Simulation summary

crystal, space group, functional, remark, result, experiment
Ge1 Hg1 Ir4 Mn2, R-3m, DFT (LDA), -, electronic density of states near the Fermi level (within about 0.2 eV) 0.602 states/eV per atom; spin polarisation of the electronic states near the Fermi level 83.95 %; maximum site-projected spin moment 3.218 μ_B, -
ZnCo3C, Pm-3m, DFT-PBE, -, E_form -0.01 eV/atom, -
fcc ruthenium metal, -, GFN1-xTB (tight binding), -, bulk modulus 214 GPa, "Ru (phase not stated): bulk modulus 314.7 GPa (single crystal, 73 K, Reuss value from single-crystal elastic constants)"
Ir1 O6 Ru1 V2, R3, PET-OMat-S (machine-learned potential), -, wavenumber of the lowest-lying optical phonon at the Brillouin zone centre (negative if imaginary) 172.6 1/cm, -
Cu7 Ni1, Fm-3m, EAM (force field), -, G_VRH 54.38 GPa; E_Hill 144.0 GPa; elastic constant C11 174.8 GPa; elastic constant C12 117.5 GPa; elastic constant C44 83.40 GPa; Poisson's ratio from the Hill-averaged bulk and shear moduli 0.324, -
β-NiZn, Pm-3m, DFT-PBEsol, -, electronic density of states near the Fermi level (within about 0.2 eV) 0.571 states/eV per atom; mean Fermi velocity ⟨vF⟩ 4.519 10⁵ m/s; elastic constant C11 166.1 GPa; elastic constant C12 179.9 GPa; elastic constant C44 124.8 GPa, -
Cd1 Hg2 S1 Te2, Imm2, SevenNet-0 (machine-learned potential), without LO-TO splitting, highest phonon wavenumber at q = 0 (without LO–TO splitting) 205 1/cm, -
MoCoIr, Imma, DFT-r2SCAN, -, magnetic moment per atom 0.55 μB per atom, -